Q: What does HSE06 on r²SCAN geometries give for a Ga atom (bonded to 5 O at 1.84 to 2.07 Å) in gallium zinc oxide (amorphous, 1 Ga per 1 Zn) (defect-free, melt-quenched sample 3) (remark: such values missed their lab check; a learned potential made the glass)?
A: The quadrupole coupling C_Q of ⁷¹Ga is 17.2 MHz.

Task: estimate the LAK on r²SCAN geometries result for a Ga atom (bonded to 3 O; to 4 O without the defect; 2.56 Å from the defect) at an O vacancy (charge +2; the missing O was bonded to 3 Ga; nearest metals Ga at 2.4 Å, Ga at 2.5 Å, Ga at 2.7 Å, Ga at 3.1 Å and Ga at 3.7 Å) in amorphous Ga2O3 (remark: such values missed their lab check; a learned potential made the glass; includes a lasting rearrangement of the glass).
Answer: quadrupole coupling C_Q of ⁷¹Ga 58.6 MHz

Task: estimate the r2SCAN meta-GGA result for a Ga atom (bonded to 4 O; 2.76 Å from the defect) at an O vacancy holding one H (charge -1; as H on metal; the missing O was bonded to 1 In and 2 Ga; nearest metals In at 1.9 Å, Ga at 2.0 Å, Ga at 2.8 Å, Ga at 3.5 Å and Ga at 3.6 Å) in indium gallium oxide (amorphous, 1 In per 5 Ga) (remark: such values missed their lab check; a learned potential made the glass; it may ionize in a larger cell; metals trap two of the electrons, and in HSE06 such forms are almost never as stable as charge +1).
Answer: quadrupole coupling C_Q of ⁷¹Ga 19.6 MHz and field-gradient asymmetry η 0.89

Q: What does HSE06 on r²SCAN geometries give for a Ga atom (bonded to 4 O; 3.89 Å from the defect) at interstitial H (charge -1; as a hydroxyl; nearest metals Ga at 2.3 Å, Zn at 2.4 Å, Ga at 2.5 Å, Ga at 2.5 Å and Zn at 2.7 Å) in gallium zinc oxide (amorphous, 2 Ga per 1 Zn) (remark: such values missed their lab check; a learned potential made the glass; metals trap two of the electrons; includes a lasting rearrangement of the glass)?
A: The quadrupole coupling C_Q of ⁷¹Ga is -21.7 MHz.